DD-r2SCAN run on cadmium telluride (CdTe), tellurium monovacancy (V_{Te}), M_tot = 1 μ_B at q = +1, M_tot = 0 μ_B at q = 0 (remark: one charge is never the lowest (negative U); one vibration describes it poorly; from an extrapolated curve; such barriers missed their lab check, and real ones can be far lower) finished: classical barrier for hole capture at charge state 0 (configuration-coordinate diagram) = 0.01 eV
HISS run on diamond cubic Si (Fd-3m), C on Si's site next to interstitial Na, net spin 1 μB at charge 0 and 0 μB at charge -1 (remark: one charge is never the lowest (negative U); the pair isn't bound at some charges; such barriers missed their lab check, and real ones can be far lower) finished: E_b,n (classical, CC diagram, q = 0 before capture) = 0.06 eV, Marcus-theory energy barrier to electron capture, initial charge 0 = 0.03 eV, nonradiative hole capture barrier in the Marcus approximation, charge state -1 before capture = 0.75 eV
HISS run on monoclinic ZrO2 (P2_1/c, monoclinic), interstitial oxygen (O_{i}), M_tot = 1 μ_B at q = -1, M_tot = 0 μ_B at q = -2 (remark: one charge is never the lowest (negative U); such barriers missed their lab check, and real ones can be far lower) finished: E_b,n (classical, CC diagram, q = -1 before capture) = 0.28 eV, Marcus-theory energy barrier to electron capture, initial charge -1 = 0.38 eV
r2SCAN meta-GGA run on monoclinic HfO2 (P21/c), Si on Hf's site next to a vacancy of O, on the O site with 3 Hf neighbours at a mean 2.08 Å, net spin 1 μB at charge +1 and 0 μB at charge 0, in a metastable form at charge 0 (remark: one charge is never the lowest (negative U); the host also self-traps holes; such barriers missed their lab check, and real ones can be far lower) finished: classical barrier for hole capture at charge state 0 (configuration-coordinate diagram) = 0.73 eV, nonradiative hole capture barrier in the Marcus approximation, charge state 0 before capture = 1.01 eV